First-principles data

We ran ωB97M-V/C-PCM//B3LYP-D4 on the oxidation by aqueous H2O2 plus HCl of the Si-Si back bond of Si(OH)-Si at a corner of an H-capped Si10 cluster ((111) model) (3 extra explicit water molecules, etchant 1 M with components pre-complexed, non-lowest alternative, concerted one-step oxidation) (remark: this method missed its lab check; probably too high, as this functional overestimates saddles with a long O-O bond) and found that its Gibbs energy of activation at 25 °C taken as the largest increase from the reactants or any preceding minimum is 134.6 kJ/mol. We ran LC-ωPBE-D3(BJ)/SMD//B3LYP-D4 on NH3-mediated W–O bond scission in the WO3 model cluster WO2(OH)-OWO2OH in water (3 extra explicit H2O, [etchant] = 1 M, incoming ligand coordinates to the metal first) (remark: this method missed its lab check; the metal has fewer neighbors than in many solids, so may react far more easily than its film; the metal may hold too few waters; ωB97M-V's barriers on metals are below measured ones; forms with a further bridge, which can be much lower, were left out) and found that its Gibbs energy of activation at 25 °C taken as the largest increase from the reactants or any preceding minimum is 58.5 kJ/mol and its per-bond log10 TST rate (rate in s⁻¹) for 1 M etchant at T = 25 °C is 2.5. We ran ωB97M-V/C-PCM//B3LYP-D4 on aqueous OH⁻-induced Ge–Ge bond cleavage in Ge(OGeH3)(GeH3)2–GeH3, a cluster model for germanium beneath its native oxide (direct reaction in 1 M etchant without forming an adduct, 3 extra explicit solvent waters) (remark: this method missed its lab check; ωB97M-V's barriers for Ge and SiGe are far above those from measured etch rates) and found that its Gibbs energy of activation at 25 °C taken as the largest increase from the reactants or any preceding minimum is 76.1 kJ/mol and its per-bond log10 TST rate (rate in s⁻¹) for 1 M etchant at T = 25 °C is -0.5. When the aqueous cleavage of the Si-O bond of Si(CH3)F2-OSiH3 (a cluster model of a low-k organosilicate) by F⁻ (3 further explicit waters, etchant at 1 mol/L, associative path) is calculated with PBE0-D3(BJ)/SMD//B3LYP-D4 (remark: this method missed its lab check; rough, as its top isn't a saddle), the Gibbs energy of activation at 25 °C taken as the largest increase from the reactants or any preceding minimum is 75.5 kJ/mol and the per-bond log10 TST rate (rate in s⁻¹) for 1 M etchant at T = 25 °C is -0.4.